| formula | symmetry | functional | volume [Å³ per atom] |
|---|---|---|---|
| LiSi8BO18 | P1 | r2SCAN | 19.0 |
| NdNiGe | Pnma | r2SCAN | 19.0 |
| TlBi(AsO4)2 | C2 | r2SCAN+rVV10 | 13.5 |
| L12 NiPt3 | - | PBE | 14.6 |
| Nd2NiRhC4 | Pmm2 | r2SCAN | 13.8 |
| Th2TlCN | I-4m2 | r2SCAN | 23.1 |
| CuAuO3 | Cc | r2SCAN+rVV10 | 11.3 |
| LiBaRh4 | P-6m2 | r2SCAN | 17.7 |